| Compound | Space group | System | Functional | Remark | Computed band gap narrowing [eV] | Valence band edge relative to the perfect crystal's [eV] | Conduction band edge relative to the perfect crystal's [eV] |
|---|---|---|---|---|---|---|---|
| SiC | P6_3mc | (1,2) SF on the (0001) plane, 4H polytype, Zhdanov notation read towards the Si face, fault repeat distance 48 Å | TASK on r2SCAN geometries | not checked against measurements; a shift away from the gap comes only from the repetition | -0.024 | 0.009 | 0.033 |